- wurtzite GaN (P63mc), Be on Ga's site next to a vacancy of Ga, charge -2, spin 1, about C1 symmetry, nucleus: Be with 4 N at 1.76 to 1.82 Å, part of the defect, 1.76 Å from the atom with the most spin: hybrid DFT (HSE06) principal ⁹Be hyperfine value (smallest in size) 1.08 MHz, principal ⁹Be hyperfine value (middle in size) 2.64 MHz, principal ⁹Be hyperfine value (largest in size) 3.05 MHz